With rev-vdW-DF2, we obtain for Al(Me-amd)(CH3) adsorbed on Al/Ni-terminated NiAl(110) (Me-amd: N,N'-dimethylacetamidinate) a C–C bond distance in the adsorbate of 1.49 angstrom.
With rev-vdW-DF2, we obtain for Co(CH3N(CH3)CH2CHN(CH3)CH3)* on Si-terminated CoSi2(111) a C–C bond distance in the adsorbate of 1.50 angstrom.
With rev-vdW-DF2, we obtain for cyclo[CH2CH2CH2CH2CH2CH2] adsorbate on the Si-terminated (110) surface of Mo5Si3 a C–C bond distance in the adsorbate of 1.53 angstrom.
Calculations on CH3CH(CH3)CH3/γ-TiAl(110) (Al-terminated) with rev-vdW-DF2 yield a C–C bond distance in the adsorbate of 1.53 angstrom.
Calculations on CH3CH(CH3)CH3/Ru(10-15) with rev-vdW-DF2 yield a C–C bond distance in the adsorbate of 1.53 angstrom.
With rev-vdW-DF2, we obtain for WO(C2H4)Cl3/W(110) (remark: a bond is so stretched that an adsorbate may be little more than its pieces; some starts fell apart, so it may be short-lived) a C–C bond distance in the adsorbate of 1.52 angstrom, a longest intra-adsorbate C-H bond length of 1.16 angstrom, a longest intra-adsorbate W-Cl bond length of 2.48 angstrom and a W-O bond length of the adsorbed species of 2.15 angstrom.
With rev-vdW-DF2, we obtain for Ni(CH3N(CH3)CH2CHN(CH3)CH3) adsorbed on Ni-terminated δ-Ni2Si(100) (axes b < a < c) a C–C bond distance in the adsorbate of 1.51 angstrom.
With rev-vdW-DF2, we obtain for Al(Me-amd)Cl adsorbed on Al/Co-terminated CoAl(110) (Me-amd: N,N'-dimethylacetamidinate) a C–C bond distance in the adsorbate of 1.49 angstrom and an Al-Cl bond length of the adsorbed species of 2.29 angstrom.
Calculations on Mo((CH3)3CN)2(CH3NCH2)(N(CH3)2) adsorbed on Mo(321) with rev-vdW-DF2 (remark: some starts fell apart, so it may be short-lived) yield a C–C bond distance in the adsorbate of 1.54 angstrom and a C-H bond length of the adsorbed species of 1.14 angstrom.
With rev-vdW-DF2, we obtain for CH3CH2CH2CH3 adsorbed on NiSi(111) exposing both Ni and Si atoms a C–C bond distance in the adsorbate of 1.53 angstrom.
Calculations on CH3CH2CH3/Rh(211) with rev-vdW-DF2 yield a C–C bond distance in the adsorbate of 1.53 angstrom.
Calculations on CH3CH(CH3)CH3 adsorbed on Si-terminated tetragonal WSi2(112) with rev-vdW-DF2 yield a C–C bond distance in the adsorbate of 1.53 angstrom.
Calculations on Al(N(CH3)2)(Me-amd) adsorbed on Al/Ir-terminated IrAl(110) (Me-amd: N,N'-dimethylacetamidinate) with rev-vdW-DF2 yield a C–C bond distance in the adsorbate of 1.49 angstrom.
Calculations on CH3CH2CH2CH3/Pt(111) with rev-vdW-DF2 yield a C–C bond distance in the adsorbate of 1.52 angstrom.
Calculations on surface-bound CH3CH2CH3 on aluminum-terminated θ-CuAl2(001) with rev-vdW-DF2 yield a C–C bond distance in the adsorbate of 1.53 angstrom.
Calculations on Ni(111)-adsorbed BHN(C(CH3)(NCH3))(CH3) with rev-vdW-DF2 yield a C–C bond distance in the adsorbate of 1.51 angstrom.
Calculations on adsorbed C6H6 on the Si termination of C49-TiSi2(021) (indexed with a < c < b) with rev-vdW-DF2 yield a C–C bond distance in the adsorbate of 1.40 angstrom.
Calculations on CH3CH(CH3)CH3 adsorbate on Ru/Si-terminated RuSi(110) in the CsCl structure with rev-vdW-DF2 yield a C–C bond distance in the adsorbate of 1.52 angstrom and a C-H bond length of the adsorbed species of 1.14 angstrom.
With rev-vdW-DF2, we obtain for CH3CH2CH3(ads) on NbSi2(10-12) with Si termination a C–C bond distance in the adsorbate of 1.53 angstrom.
Calculations on CH3CH2CH3(ads) on Si-terminated MoSi2(112), tetragonal phase with rev-vdW-DF2 yield a C–C bond distance in the adsorbate of 1.53 angstrom.